Computed values

* elementary step Al(CH₃CH(CH₂)CH₃)3Cl* + RhCl₂* → Al(CH₃CH(CH₂)CH₃)2Cl* + Rh(CH₃CH(CH₂)CH₃)Cl₂* on the mixed Al/Rh termination of RhAl(110): harmonic transition-state theory on r2SCAN+rVV10//rev-vdW-DF2 (remark: the same calculation in rev-vdW-DF2 missed its lab check on barriers; a much lower path may exist; further bonds break past the saddle) log10(kf/s⁻¹) at 200 °C, per site at unit coverages -0.8, log10(kf/s⁻¹) at 300 °C, per site at unit coverages 1.6, log10(kf/s⁻¹) at 400 °C, per site at unit coverages 3.4
* SiH(NMe2)3 adsorbed on θ-TaN(0001), with a full layer of NH in the places of the next N, coverage 1.12 per nm², intact: r2SCAN+rVV10 (remark: an idealized termination) slab deformation energy 0.01 eV, distortion energy of the adsorbate, E_dist,ads 0.03 eV, interaction energy between the deformed adsorbate and the deformed surface -0.73 eV, adsorption energy contribution from nonlocal vdW correlation -0.58 eV
* hydroxylated α-Al₂O₃ substrate, (0001) face, bridging OH site density 15.3 nm⁻², reaction O-H* + Si2Cl6 → O-Si(SiCl3)Cl2* + HCl (first ligand exchange; SiCl3 = trichlorosilyl), surface supercell of 1.37 nm²: ωB97M-V//r2SCAN+rVV10 (remark: r2SCAN+rVV10 missed its lab check on barriers; other bonds change too) ΔE‡_rev (adsorbed products) 1.40 eV
* the reaction 5 CoSi(s) + Co(CO)4(g) → 3 Co2Si(s) + 2 SiO2(s) + 4 C(s): RPBE//rev-vdW-DF2 (remark: this method missed its lab check, putting depositions too far uphill) ZPE-uncorrected reaction energy (electronic energies only) -7.82 eV, reaction free energy at 200 °C with each gas at 1 bar -6.01 eV, reaction free energy at 300 °C with each gas at 1 bar -5.66 eV, reaction free energy at 400 °C with each gas at 1 bar -5.31 eV
* intermetallic LuCuSn (space group P6₃mc, no. 186), structure optimized with r2SCAN: r2SCAN+SOC + Boltzmann transport with a constant relaxation time (remark: the same calculation in r2SCAN missed its lab check on Hall coefficients for a constant mean free path; the mean Hall coefficient's sign depends on the scattering that is assumed; so anisotropic that a polycrystal's value can lie far from the mean) ordinary low-field Hall coefficient RH for B ∥ a at 295 K (negative for electrons) 16.2 ×10⁻¹⁰ m³/C, RH (ordinary, B → 0, B ∥ c, T = 295 K, negative if electron-like) 27.1 ×10⁻¹⁰ m³/C, orientationally averaged weak-field ordinary Hall coefficient at 295 K 19.8 ×10⁻¹⁰ m³/C
* In-Ga-Zn oxide (amorphous, 2:3:1 metal atomic ratio), Zn atom (bonded to 5 O; to 4 O without the defect; 1.64 Å from the defect) at an O vacancy (charge +2; the missing O was bonded to 2 Ga and 1 Zn; nearest metals Zn at 1.6 Å, Ga at 2.4 Å, Ga at 2.7 Å, Zn at 3.5 Å and Ga at 3.5 Å): r²SCAN (remark: not checked against measurements; a learned potential made the glass; without the cell's charged background, about 0.2 eV higher per unit of positive charge; with the core hole its sign may differ) Zn 1s binding energy shift in the initial-state approximation, relative to the Zn mean in the pristine film -0.05 eV, defect-induced initial-state shift in the Zn 1s binding energy of the same atom 0.14 eV
* the reaction SiBr3CH3* → SiBr2CH3* + Br* on Si-terminated tetragonal MoSi2(112): harmonic transition-state theory on RPBE//rev-vdW-DF2 (remark: the reactant is unbound in this method, so this means little) log10 of the forward rate coefficient in s⁻¹ at 200 °C 3.7, log10 of the forward rate coefficient in s⁻¹ at 300 °C 5.2, log10 of the forward rate coefficient in s⁻¹ at 400 °C 6.3
* hydrogenated amorphous silicon carbonitride (SiCN:H) with 39% H (modelled as Si36N22C28H54), reaction Si-CH3 + H2 → Si-H + CH4 of one molecule with one Si-CH3 bond, at one 1.88 Å bond picked as typical, with the attacked Si bonded to 4 C, and the leaving C to 3 H and 1 Si at angles of 107°, 113° and 115° to the bond: PBE0-D3(BJ) on r2SCAN+rVV10 geometries (remark: the glass is a bond-switching model) calculated band gap Eg at Γ of the pristine host (no molecule present) 5.41 eV, calculated supercell band gap at Γ with the unreacted molecule nearby 5.41 eV, calculated transition-state band gap at Γ 5.43 eV, calculated Γ-point band gap of the product supercell 5.38 eV